Simulation summary

Formula, Space group, Case, Theory, Result, experimental value
NdSb2 (neodymium diantimonide), "Cmce, orthorhombic", -, r2SCAN+rVV10, shear elastic modulus 33 GPa; elastic modulus 84 GPa, -
ClIO, "R-3, rhombohedral", -, HSE06+D3, ΔHf -0.11 eV/atom, -
Ga5P3Se3, "Pmm2, orthorhombic", -, hybrid DFT (HSE06), calculated energy band gap 1.61 eV, -
BeCl2 (beryllium chloride), "P213, cubic", -, PBE0, ΔHf -1.45 eV/atom, BeCl2 (phase not stated): formation enthalpy -490.4 kJ/mol (298.15 K)
AlAsO4, P2/c, (010) surface, DFT (r2SCAN), valence band maximum below the vacuum level 8.61 eV, -
Cs2VSbO6, Pnma, -, DFT (r2SCAN), crystallographic density Dx 4.67 g/cm³; formation energy ΔEcp relative to the most competing phases -13 meV atom⁻¹; cohesive energy Ec 4.72 eV/atom, -
PdO2, Pa-3, -, r2SCAN+rVV10, incompressibility 251 GPa, -
α-Zr, P63/mmc, -, DFT (r2SCAN), calculated energy band gap 0.00 eV, "band gap 0 eV (hexagonal, a metal, no gap)"